{"compound": "Cs3BO3", "space_group": "P63/mmc", "method": "PBE", "crystallographic density Dx [g/cm^3]": 4.30, "energy relative to competing phases [meV atom⁻¹]": 45, "E_coh [eV per atom]": 4.36}
{"compound": "Fe2GeO5", "space_group": "Cc, #9", "method": "r2SCAN+U", "magnetic moment [Bohr magnetons per atom]": 0.0}